With PBEsol, we obtain for SnIn₂Cu₄Au [Pmm2, No. 25] (remark: doubtful: the cell and its end members may not have kept one structure) an energy of mixing ΔE_mix (reference states: AuCu₄Sn₃ and AuCu₄In₃, both in space group Pmm2) of -5.916 meV per atom.